Calculated properties

TaCuAl2 (space group I-4m2) by EAM (force field) (remark: doubtful: it relaxed to a cell whose proportions differ from the given one's by over 8%) -> lowest optical phonon frequency at Γ (imaginary shown as negative) 105.2 cm⁻¹